Simulation summary

## unsaturated bond on a Ga atom bonded to three As atoms, close to the interface of Al<sub>2</sub>O<sub>3</sub> on In<sub>0.5</sub>Ga<sub>0.5</sub>As(110), 1.2 Å into the In0.5Ga0.5As from interface 1, the upper (110) face of In0.5Ga0.5As against Al2O3, total charge -1, reaction: Ga-H + H in a bond of the channel → bare Ga + H2
HSE06 + transition-state theory with a kT/h prefactor results
remark: one path at one site in one model; the atom ends bonded to another, not bare; the bonds that change differ from those named; not checked against measurements
log10 of the backward rate constant in s⁻¹, including ZPE correction, at 125 °C: 1.4
log10 of the backward rate constant in s⁻¹, including ZPE correction, at 400 °C: 6.4

## SiO<sub>2</sub>(101) (α-cristobalite, 4.9 single silanols/nm²), band of the bend of OH bonded to Si (the 2nd highest in wavenumber of 3 such; one mode per cell) at the reacting site after the step O-H* + RuCpEt(CO)2 → O-Ru(C5H5)(CO)2* + C2H6, 1.6 nm² surface cell
rev-vdW-DF2 results
remark: such values missed their lab check in r2SCAN+rVV10; the product may have lower forms
ν̃_harm: 1010 cm^-1